[r2SCAN + Boltzmann transport with a constant relaxation time] β-Pd3Mg, relaxed using the r2SCAN functional (remark: this method missed its lab check on Hall coefficients for a constant mean free path): 295 K ordinary Hall coeff. (low field, − for electrons, + for holes) = -1.66 ×10⁻¹⁰ m³/C
[r²SCAN] O-vacancy defect in an a-In-Zn-O film composition of In:Zn = 5:1 (atomic), N = 174 atoms, sample 2 (remark: a learned potential made the glass; not checked against measurements; the RPA puts such levels lower in energy): depth of the thermodynamic transition level ε(+2/0) below the CBM, using the most stable site for each charge = -0.59 eV
[HSE06] beta-Ga2O3 in C2/m, vacancy on the Ga sublattice adjacent to a Ge substitutional on Ga (V_Ga–Ge_Ga), charge -1, spin 1/2, on the Ga site with 4 O at a mean 1.84 Å and the Ga site with 4 O at a mean 1.84 Å, about Cs symmetry, nucleus: O with 4 Ga at 1.87 to 2.12 Å, 2.56 Å from the atom with the most spin, mean of 2 alike (remark: this charge is never the stable one): p-orbital spin population in the atom's PAW sphere = 0.036 electrons
[ωB97M-V//ωB97X-D3(BJ)] gaseous Mo(C2Me2)(CO)4, name: (2-butyne)tetracarbonylmolybdenum: proportion of Mo 4d character in the vertically ionised molecular orbital = 49 %, proportion of C 2p character in the vertically ionised molecular orbital = 25 %, proportion of O 2p character in the vertically ionised molecular orbital = 19 %, root-mean-square radius of the orbital emptied on vertical ionisation = 1.9 Å
[r²SCAN] B4 ZnO, B interstitial (B_i): boron Bader net charge at a total defect charge of +3 = 2.40 e
[B2GP-PLYP-D3(BJ)//ωB97X-D3(BJ)] dissociative attachment process e + ZrI2 → I + ZrI⁻ in the gas phase (remark: not checked against measurements; spin-contaminated): thermodynamic threshold (T = 0 K) = 2.87 eV
[PBE0-D3(BJ)//ωB97X-D3(BJ)] the gas-phase dissociative electron attachment e⁻ + BiOCl → BiO⁻ + Cl (remark: not checked against measurements): thermodynamic threshold (T = 0 K) = 1.58 eV
[rev-vdW-DF2] CCHCHC(C)CCHO(ads) → CCHCHC(C)C(ads) + HCO(ads) on Ru(0001): dTS(C–C) of the breaking bond = 1.94 Å, absolute value of the transition-state imaginary frequency, frozen slab = 347 cm^-1, transition-state net Bader charge of the adsorbate = -1.76 e, zero-point energy correction to the forward activation energy = -0.08 eV
[r2SCAN+rVV10] Y–Ge co-doped polar o-phase ZrO2 (Pca2_1) with Y on 6.25% and Ge on 3.12% of cation sites, compensated by vacancies on 1.56% of O sites, cell relaxed to zero stress, single Zr29Y2GeO63 SQS, all units switched together through Pbcm, oxygen penetrating the cation planes (remark: this method missed its lab check; real films switch at far lower fields): forward intrinsic coercive field (maximum-slope estimate from the switching path) = 17.8 MV/cm, theoretical intrinsic coercivity from the steepest slope of the polarization-reversal path, backward = 15.6 MV/cm
[HSE06 on r2SCAN+rVV10 geometries] Dy-doped polar orthorhombic HfO2 (Pca2₁) with Dy on 12.5% of cation sites and charge-compensating vacancies on 3.12% of O sites, 0 GPa, one Hf28Dy4O62 quasirandom supercell, lowest of the unconstrained ferroelectric switching paths found, 32 formula units (remark: 4f levels left out): computed E_gap (at the transition state) = 5.6 eV
[PBEsol] C at the coincidence interface of Cu(111) with bcc Ta(110), one solute atom per 0.78 nm², matched at 14:10 surface cells, rotated by 10.2°, Ta strained by 3.1% and -2.7% (remark: not checked against measurements; an idealized interface, with no sites tried inside the Ta): ΔE_seg for the lowest-energy segregation site, bulk Cu interstitial reference (negative = attractive) = -3.23 eV
[LC-ωPBE-D3(BJ)/SMD//B3LYP-D4] the aqueous reaction HF + SiHF2(GeH3) → SiHF3 + GeH4, undissociated molecules at 1 mol/L in pure water, no explicit solvent (remark: checked against only a few measurements; the continuum hydrates HF too weakly): reaction free energy at 25 °C = -127.5 kJ/mol
[r2SCAN + Boltzmann transport with a constant relaxation time] Ir2BaP2 in I4/mmm, relaxed using the r2SCAN functional (remark: this method missed its lab check on Hall coefficients for a constant mean free path; a component's sign depends on the scattering that is assumed): low-field Hall coefficient R0 for H ∥ a at T = 295 K = 0.517 ×10⁻¹⁰ m³/C, ordinary Hall coefficient R0 in the low-field limit (T = 295 K, H ∥ c, negative for electrons) = -1.00 ×10⁻¹⁰ m³/C, low-field ordinary Hall constant at 295 K, averaged over field directions (positive if hole-like) = 0.010 ×10⁻¹⁰ m³/C
[transition-state theory on rev-vdW-DF2//r2SCAN+rVV10] clean W(110) surface, MoCl5 adsorbed on a full inhibitor layer of diethyl sulfide (bound by Et2S → C2H5S* + C2H5*; 2.7 per nm²), 1.48 nm² surface unit cell (remark: not checked against measurements; the inhibitors move aside, over an unknown barrier; with estimated vibrations): Arrhenius E_des for intact molecular desorption at 400 °C = 3.42 eV, log10 k_des (k_des in s⁻¹) for desorption of the intact molecule at 250 °C = -14.3, log10 k_des (k_des in s⁻¹) for desorption of the intact molecule at 400 °C = -6.9, log10 k_des (k_des in s⁻¹) for desorption of the intact molecule at 550 °C = -2.3
[transition-state theory on HSE06-D3(BJ)//r2SCAN+rVV10] NH2/NH-terminated amorphous Si3N4 (4.3 NH2/nm², 4.3 NH/nm²), reaction N-H* + HfCl4 → N-HfCl3* + HCl at a full inhibitor layer of acetic acid (bound by AcOH + NH2* → C2H3O2* + NH3; 4.3 per nm²), less one molecule per cell,, 1.16 nm² supercell, gas pressure 10 Pa (remark: not checked against measurements; its edge-sharing tetrahedra may be unusually reactive; one patch of a glass that a learned potential made; the slab has a lower form; with estimated vibrations): log10 of the net turnover frequency in s⁻¹ at 150 °C, neglecting competing reactions = -5.7, log10 of the net turnover frequency in s⁻¹ at 250 °C, neglecting competing reactions = -2.1, log10 of the net turnover frequency in s⁻¹ at 350 °C, neglecting competing reactions = 0.3
[r2SCAN+rVV10//rev-vdW-DF2] adlayer of TiCp on Al-terminated γ-TiAl(110), 1.83 nm² surface supercell (remark: not checked against measurements; the energy of spin polarization is rev-vdW-DF2's; the slab's lower magnetic state isn't used): E_form per adsorbate (mean, 2.7 nm⁻², reference states Ti(s), CH4(g), H2(g)) = 4.41 eV
[LDA] an 8-layer stack of WSe2 in AbA BcB CaC AbA BcB CaC AbA BcB stacking, sites lettered from the bottom, anions in capitals (remark: not checked against measurements): atom-averaged electrostatic potential of layer 2 minus that of layer 1 (counting from the bottom) = -52.1 mV, atom-averaged electrostatic potential of layer 3 minus that of layer 2 (counting from the bottom) = -65.8 mV, atom-averaged electrostatic potential of layer 4 minus that of layer 3 (counting from the bottom) = -65.7 mV, atom-averaged electrostatic potential of layer 5 minus that of layer 4 (counting from the bottom) = -65.5 mV, atom-averaged electrostatic potential of layer 6 minus that of layer 5 (counting from the bottom) = -65.6 mV, atom-averaged electrostatic potential of layer 7 minus that of layer 6 (counting from the bottom) = -65.7 mV
[PBE0-D3(BJ)//ωB97X-D3(BJ)] the gas-phase dissociative electron attachment e⁻ + Nb(vinyl)F4 → NbF4 + C2H3⁻ (remark: not checked against measurements): thermodynamic threshold (T = 0 K) = 2.13 eV
[rev-vdW-DF2//r2SCAN+rVV10] clean TiSi2(001) with the C54 structure, reaction [C2H6N]* + Ru(tmm)(CO)3 → [C2H6N]Ru(tmm)(CO)2* + CO (Ru(tmm)(CO)3 = tricarbonyl(trimethylenemethane)ruthenium) at a full inhibitor layer of bis(dimethylamino)dimethylsilane (bound by SiMe2(NMe2)2 → SiC4H12N* + C2H6N*; 1.3 per nm²), 1.57 nm² surface unit cell (remark: not checked against measurements; a higher saddle may lie on the way; from a constrained structure, not a true saddle; the constraint may raise the top; the slab has a lower form; the true top may be higher): ΔE‡ relative to the separated reactants = 2.52 eV, energy barrier with respect to the adsorbed state = 3.43 eV
[PBE0-D3(BJ) on r2SCAN+rVV10 geometries] BSG (Si30B8O72, B:Si = 4:15), reaction B-O + NH3 → B-NH2 + H-O of one molecule with one B-O bond, B–O scission at a site chosen as representative, 1.36 Å bond, target B bound to 3 O, leaving-group O shared by 1 B and 1 Si with a bridging angle of 125° (remark: the glass is a bond-switching model): computed Eg (Γ point, unreacted cell without the molecule) = 8.24 eV, computed HOMO–LUMO gap of the reactant-complex cell at Γ = 7.72 eV, computed Eg(Γ) at the transition state = 7.45 eV, computed Γ-point band gap of the product supercell = 6.80 eV
[r²SCAN] V_O in amorphous In-Ga-Zn-O (In:Ga:Zn = 1:4:1 at. ratio), N = 174 atoms, sample 3 (remark: a learned potential made the glass; not checked against measurements): mean energy over all O sites relative to the most stable form found, charge +2, each only locally relaxed = 1.73 eV, standard deviation of the energy among all O sites at charge state +2 after local relaxation only = 0.76 eV
[r2SCAN+rVV10] amorphous WO3 surface bearing 4.1 OH groups per square nanometer, a model of the native oxide on W metal, reaction C4H9S* → C4H8 + S* + H* at a full inhibitor layer of butanethiol (bound by BuSH + OH* → C4H9S* + H2O; 4.1 per nm²), 1.46 nm² surface unit cell (remark: this method missed its lab check on layers' densities and losses; one patch of a glass that a learned potential made): activation barrier = 1.79 eV, reaction energy with products adsorbed = 0.95 eV, ΔEr (gaseous product desorbed) = 1.48 eV, energy cost of desorbing the volatile by-product = 0.53 eV
[r2SCAN+rVV10] Ir(111) with a quarter monolayer of O adsorbed at fcc hollows in a (2×2) pattern, surface Ir atom (bonded to 9 Ir, and to F of the adsorbate; 1.2 Å below the adsorbate-free surface's top heavy atom; one of 2 alike) beside reacted F2 (split into 2 × F (on Ir)), adsorbed at an areal density of 0.98/nm² (remark: other products may be lower): lower end of the Ir–Ir bond-length range = 2.69 Å, d_max(Ir–Ir) = 2.73 Å, surface–adsorbate Ir–F bond length = 1.94 Å
[binary-encounter-Bethe (BEB) theory on Hartree-Fock orbitals with an ωB97M-V threshold] gaseous InF2I, name: difluoroiodoindium (remark: not checked against measurements): total electron ionization (EI) cross-section maximum = 9.58 Å², electron energy at the ionization cross section maximum = 83 eV